Calculated properties

With rev-vdW-DF2//r²SCAN+rVV10, we obtain for bis(ethylcyclopentadienyl)ruthenium adsorbed on a full inhibitor layer of tris(dimethylamino)(methyl)silane (bound by SiMe(NMe2)3 + H* → SiC5H15N2* + C2H7N; 1.4 per nm²) on a-SiO₂ slab with 4.1 surface OH per nm² (1.45 nm² of surface per supercell) (remark: not checked against measurements; one patch of a glass that a learned potential made; the slab has a lower form) a molecular adsorption energy (negative if bound) of -0.81 eV.
With HSE06-D3(BJ)//r²SCAN+rVV10, we obtain for tricarbonyl(trimethylenemethane)ruthenium adsorbed on a full inhibitor layer of methanesulfonic acid (bound by MeSO3H + NH2* → CH3SO3* + NH3; 3.4 per nm²), less one molecule per cell, on a-Si₃N₄ surface bearing 4.3 NH₂ groups and 4.3 NH groups per nm² (1.16 nm² of surface per supercell) (remark: not checked against measurements; one patch of a glass that a learned potential made; the slab has a lower form) a molecular adsorption energy (negative if bound) of -0.71 eV.
Calculations on trichloro(cyclopentadienyl)hafnium adsorbed on clean Ru(0001) (1.01 nm² of surface per supercell) with rev-vdW-DF2//r²SCAN+rVV10 (remark: this method missed its lab check on desorption; the adsorbed molecule has a nearly broken bond) yield a molecular adsorption energy (negative if bound) of -3.04 eV.
With optB88-vdW//r²SCAN+rVV10, we obtain for HfCl4 adsorbed on a full inhibitor layer of benzaldehyde (bound by benzaldehyde → C7H5O* + ½ H2; 2.0 per nm²) on clean W(110) (1.48 nm² of surface per supercell) (remark: not checked against measurements; the inhibitors move aside, over an unknown barrier) a molecular adsorption energy (negative if bound) of -1.30 eV.